Computed values

Crystal & Space group & System & Functional & Result & experimental value \\
\hline
wurtzite BN & - & +1.6% (10$\bar{1}$0) biaxial strain & r2SCAN+D3(BJ)-ATM & calculated band-gap energy 5.71 eV & unstrained BN (h-BN, P63/mmc): band gap 5.9 eV (approximate) \\
SiGa & F-43m & - & DFT (PBEsol) & DOS within ~0.2 eV of E$_F$ 0.572 states/eV per atom; avg. Fermi velocity v$_F$ 7.787 10⁵ m/s; ΔE relative to I$\bar{4}$m2 114.6 meV/atom & - \\